First-principles data

[r2SCAN+U] FeTi4(PO4)6 (No. 5): nearest neighbours (P–O) = 1.51 Å, nearest neighbours (Ti–O) = 1.86 Å, nearest neighbours (Fe–O) = 2.14 Å
[r2SCAN meta-GGA] Na3MnIn3S8 (No. 166): electron density of states mass = 3.4 m_e, effective density of conduction states at 300 K = 1.5e+20 per cm³, distance to the next conduction band of its spin = 0.18 eV, hole mass = 1.1 m_e, hole density of states mass = 7.5 m_e, effective density of valence states at 300 K = 5.2e+20 per cm³
[r2SCAN meta-GGA] ZrCoPt2 (No. 123): permittivity at 633 nm (ε1) = 12, permittivity at 633 nm (ε2) = 41
[r2SCAN + SOC] C19H16ClNO (No. 2): valence spin splitting = 0.00 meV, valence spin splitting coefficient α = 0.00 eV Å, conduction spin splitting = 0.00 meV, conduction spin splitting coefficient α = 0.00 eV Å
[r2SCAN meta-GGA] GaNb2F11 (No. 72): electron mass (along a) = 2.4 m_e, electron mass (along b) = 3.2 m_e, electron mass (along c) = 41 m_e
[r2SCAN meta-GGA] Pd2Zn2In (P4/mbm): width of hyperbolic range = 0.00 eV, mean interband ε2 from 800 to 2500 nm = 27
[r2SCAN meta-GGA] CaLa6Y (No. 123): elastic constant (C11) = 38.5 GPa, elastic constant (C12) = 16.5 GPa, elastic constant (C13) = 16.5 GPa, elastic constant (C33) = 40.7 GPa, elastic constant (C44) = 24.6 GPa, elastic constant (C66) = 24.8 GPa
[r2SCAN+U+rVV10] Cs3HgMn2Br9 (R3m): electron density of states mass = 0.64 m_e, effective density of conduction states at 300 K = 1.3e+19 per cm³, distance to the next conduction band of its spin = 0.66 eV, hole mass = 1.8 m_e, hole density of states mass = 4.4 m_e, effective density of valence states at 300 K = 2.3e+20 per cm³
[r2SCAN meta-GGA] K3NS2O6·H2O (No. 2): gap slope with pressure = 190 meV/GPa, calculated gap slope with log volume = -4.98 eV, calculated least direct gap slope with log volume = -5.32 eV, hydrostatic bulk modulus = 26.2 GPa
[r2SCAN meta-GGA] Ti4CrCo3 (P4/mmm): nearest neighbours (Ti–Co) = 2.57 Å, nearest neighbours (Ti–Cr) = 2.63 Å
[r2SCAN+rVV10] Ca2Ge2Sb (No. 127): permittivity at 633 nm (ε1) = -6.9, permittivity at 633 nm (ε2) = 27
[r2SCAN meta-GGA] Sr2BiF8 (No. 71): quadrupole coupling size (Bi) = 278 MHz, highest NQR line (Bi) = 44.7 MHz
[r2SCAN meta-GGA] YCuAl11 (No. 12): elastic constant (C46) = -2.1 GPa
[r2SCAN+U] Mg2MnTaO6 (No. 11): field gradient Vzz (Mn) = -3.55 ×10²¹ V/m², field gradient's asymmetry (Mn) = 0.68, quadrupole coupling size (Mn) = 28.4 MHz, highest NQR line (Mn) = 7.91 MHz, field gradient Vzz (Ta) = -25.6 ×10²¹ V/m², field gradient's asymmetry (Ta) = 0.82
[r2SCAN meta-GGA] ScZr (No. 59): mean interband ε2 from 800 to 2500 nm = 34
[r2SCAN+rVV10] In2TeS2 (I41md): electrons per atom (filled shells, In 5s) = 1.0, band centre from the valence band top (filled shells, In 5s) = -5.75 eV, electrons per atom (filled shells, In 5p) = 1.6, electrons per atom (filled shells, Te 5s) = 1.8, band centre from the valence band top (filled shells, Te 5s) = -9.90 eV, electrons per atom (filled shells, Te 5p) = 4.4